Simulation summary

Crystal	Space group	Case	Theory	Result
α-quartz SiO2	P3121, no. 152	+1% [0001] uniaxial strain	BKS (force field)	E_strain 0.404 meV atom⁻¹; tension-positive uniaxial stress 1.006 GPa
In2Ga2AlSb5	R3m, no. 160	ε_biax = -0.75% in the (0001) plane	DFT (PBE)	E_strain 1.045 meV atom⁻¹; average in-plane stress (σ_xx + σ_yy)/2 (tensile > 0) -0.691 GPa
TiO2(B)	-	-2% [010] uniaxial strain	Buckingham (force field)	E_strain 4.602 meV atom⁻¹; tension-positive uniaxial stress -6.229 GPa
WMo2S6	Cm, no. 8	+1.5% [010] uniaxial strain	optB88-vdW	E_strain 2.531 meV atom⁻¹; tension-positive uniaxial stress 2.892 GPa